First-principles data

crystal  space group  case  functional  remark  IP [eV]  measured
MgZnTe2  Pna21  (100) surface, 11.4 Å film  HSE06 hybrid DFT  -  6.05  -
C2Mg  -  thin (110)-oriented layer, thickness ≈ 14 Å, Ge substituted for the outermost C  r2SCAN meta-GGA  -  5.56  -
In2AlPAs2  I-4m2  (100) surface, 6.2 Å film  DFT-LDA  -  5.24  -
Hf3S2Se6Ti  C2  two-dimensional crystal, 2-layer-thick film  HSEsol  -  6.09  -
S3TeW2  -  Se_S (site 2 of 3) in a sheet, 16.7% Se substitution  r2SCAN+rVV10  doubtful  6.03  -
FLaO4Te(0 1 0) slab  C2/m  7.6 Å thick  r2SCAN meta-GGA  -  7.69  -
TlPO3  P21/c  (001) surface, 18.1 Å film  HSE12s  -  7.57  -
Si3Sn(1 0 0) slab  Pmmn  H-terminated 6.0 Å slab  MS-B86bl  -  4.92  -
HfO6SiSn2  R3  two-dimensional crystal, 4-layer-thick film  rMS-RPBEl  doubtful  4.36  -
Cd2I7Tl3(0 1 0) slab  Pbam  14.7 Å thick  DFT (PBEsol)  -  5.77  -
LuScO3  P63/mmc  (11-20) surface, 7.0 Å film  DFT (PBEsol)  -  4.86  -
quartz (O2Si)  P3_221  (0001) surface, 7.3 Å thick  PBEsol+D3(BJ)  -  8.43  O2Si (amorphous): ionisation energy 9.4 eV
NaNiO2(1 0 0) slab  Pmmn  7.0 Å thick  HSE06 hybrid DFT  -  4.69  -
Pb2CdSeTe2  C2/m  (110) surface, 4.2 Å film  HSE06 hybrid DFT  -  5.17  -
PtS2  P6_3mc  two-dimensional crystal, 1 layer thick  HSE06+D3(BJ)  -  7.04  -
As2Au4Ba(0 1 0) slab  C2/m  13.2 Å thick  r2SCAN meta-GGA  -  4.10  -
YClBr2  C2/m  sheet, 2 layers  optPBE-vdW  -  7.66  -
Br6MnV2  C2/m  two-dimensional crystal, 1 layer thick  SOGGA  not the ground state  4.47  -
Al5P2Sb3(11-20) slab  R3m  6.2 Å thick  r2SCAN meta-GGA  -  5.29  -
AsCaMg2Sb(11-20) slab  P3m1  6.7 Å thick  MS-PBEl  -  4.45  -
HKS(1 0 0) slab  Cmcm  7.0 Å thick  HSE06 hybrid DFT  -  5.15  -
CdMg5S6(0 1 0) slab  C2/m  5.5 Å thick  DFT-LDA  -  4.62  -
Ag2CuPS4(1 0 0) slab  I-4  8.3 Å thick  HSE03  -  6.13  -
FrGaS2(0 0 1) slab  C2/c  10.9 Å thick  HSE06 hybrid DFT  -  5.86  -
ClHfSe2Tl(0 0 1) slab  P2_1/m  8.5 Å thick  r2SCAN meta-GGA  -  5.97  -
Bi4S2Sb2Te7  P1  two-dimensional crystal, 1 layer thick  DFT-LDA  doubtful  5.64  -
Cd3S2Te(11-20) slab  P3m1  6.4 Å thick  r2SCAN meta-GGA  -  5.85  -
MgO3Ti(0 1 0) slab  P-1  9.7 Å thick  DFT (PBEsol)  -  7.31  -
Be2HgS4Zn(0 1 0) slab  Cm  7.3 Å thick  DFT (PBEsol)  -  6.14  -
BaPdS2  -  thin (110)-oriented layer, thickness ≈ 11 Å  HSE06 hybrid DFT  -  4.14  -
Cd2HgS3  Cmc21  (010) surface, 3.6 Å film  vdW-DF2  -  5.77  -
SbSe2  C2/m  two-dimensional crystal, 2-layer-thick film  LDA+SOC  -  5.06  -